compound & symmetry & method & ρ [g/cm3] & energy relative to competing phases [meV per atom] & cohesion energy [eV/atom] & DOS(EF) [per eV per atom] \\
\hline
triclinic bismuth tin oxide Bi2Sn2O5 & P-1 & r²SCAN+rVV10 & 8.16 & 63 & 4.42 & 0.08 \\
BaSr3Pt5 & Cmcm & r2SCAN & 9.61 & 55 & 4.85 & 0.18 \\